Calculated properties

RPBE//rev-vdW-DF2 gives *CH₂CHO → *CHCHO + *H over Mo(321) (remark: not checked against measurements) a reaction energy at infinite separation of the adsorbed species of -0.46 eV.
RPBE//rev-vdW-DF2 predicts that the reaction Mo(Cp)* + H* → Mo* + CpH* on Si-terminated tetragonal MoSi2(112) (remark: this method puts whole depositions too far uphill) has a reaction energy at infinite separation of the adsorbed species of 2.06 eV.